Computed values

r2SCAN gives MgTaO₃(OH) (Pm) a volume of 10.0 Å³/atom. r2SCAN predicts that PtF₃ (platinum trifluoride) (R3̄) has a volume of 13.4 Å³/atom. r²SCAN+U gives V2SiO4 (Pmma) a largest atomic moment of 2.15 μB, a magnetisation of 0.00 T and a lead of parallel spins over the best other order of -227 meV per magnetic atom. r²SCAN with spin-orbit coupling predicts that Li₅CuSe₃ (Imm2) has a valley splitting of the valence edge in r2SCAN of 0.000 meV. HSE06 predicts that Cd₃PI₃ (Pm) has a calculated band gap of 2.25 eV. r²SCAN+U predicts that MnTiO4 (P-421m) has a bulk modulus of 238 GPa. r2SCAN predicts that NaMgGaH₆ (P3̄1c) has a net magnetic moment of 0.00 μB/atom. PBE predicts that MgCoAl₂ (P4₂/mnm) has a formation energy of -0.28 eV/atom.